{"compound": "HZO", "space_group": "Pc", "system": "(F_O–W_Hf) defect complex, polar orthorhombic phase, Hf and Zr in alternate (001) planes, charge +1, spin 1, on the O site with 2 Hf and 1 Zr at a mean 2.11 Å, about C1 symmetry", "method": "r2SCAN on HSE06 geometries", "total spin population on the F atoms [electrons]": 0.06, "total spin population on the Hf atoms [electrons]": 0.02, "total spin population on the O atoms [electrons]": 0.38, "total spin population on the W atoms [electrons]": 1.49, "total spin population on the Zr atoms [electrons]": 0.05}
{"compound": "cubic Y2O3", "space_group": "Ia-3", "system": "F on O's site next to F on O's site, charge -1, spin 1/2, about C1 symmetry", "method": "PBEsol on HSE06 geometries", "total spin population on the F atoms [electrons]": 0.01, "total spin population on the O atoms [electrons]": 0.34, "total spin population on the Y atoms [electrons]": 0.66}
{"compound": "polar orthorhombic hafnium oxide", "space_group": "Pca2_1", "system": "(F_O–Mg_Hf) defect complex, q = 0, S = 1/2, 3-fold coordinated O site with a mean Hf–O distance of 2.10 Å, approximate C1 symmetry", "method": "DD-PBE0 on HSE06 geometries", "remark": "this charge is never the stable one; the electron may be partly the host's own", "total spin population on the F atoms [electrons]": 0.00, "total spin population on the Hf atoms [electrons]": -0.02, "total spin population on the Mg atoms [electrons]": -0.01, "total spin population on the O atoms [electrons]": 1.03}
{"compound": "rutile SnO2", "space_group": "P42/mnm", "system": "F on O's site next to Ga on Sn's site, charge +1, spin 1/2, about Cs symmetry", "method": "PBEsol on HSE06 geometries", "total spin population on the F atoms [electrons]": 0.00, "total spin population on the Ga atoms [electrons]": -0.01, "total spin population on the O atoms [electrons]": 1.03, "total spin population on the Sn atoms [electrons]": -0.03}
{"compound": "monoclinic ZrO2", "space_group": "P21/c", "system": "F on O's site next to F on O's site, charge +1, spin 1/2, on the O site with 3 Zr at a mean 2.09 Å and the O site with 3 Zr at a mean 2.09 Å, about C1 symmetry", "method": "DD-PBE0 on HSE06 geometries", "total spin population on the F atoms [electrons]": 0.06, "total spin population on the O atoms [electrons]": 0.25, "total spin population on the Zr atoms [electrons]": 0.69}
{"compound": "wurtzite gallium nitride", "system": "(F_N–P_N) defect complex, +1 charge state, S = 1/2, symmetry close to C1", "method": "PBEsol on HSE06 geometries", "remark": "this charge is never the stable one", "total spin population on the F atoms [electrons]": 0.10, "total spin population on the Ga atoms [electrons]": 0.51, "total spin population on the N atoms [electrons]": 0.35, "total spin population on the P atoms [electrons]": 0.03}
{"compound": "IGZO", "space_group": "P2/m", "system": "(W_In–F_i) defect complex, Ga and Zn in ordered rows, defect charge +1, total spin 1/2, In site: mean In–O 2.19 Å (×6), approximate point group Cs", "method": "PBEsol on HSE06 geometries", "remark": "sensitive to the k-mesh", "total spin population on the F atoms [electrons]": 0.00, "total spin population on the Ga atoms [electrons]": 0.01, "total spin population on the In atoms [electrons]": 0.08, "total spin population on the O atoms [electrons]": 0.27, "total spin population on the W atoms [electrons]": 0.64, "total spin population on the Zn atoms [electrons]": 0.01}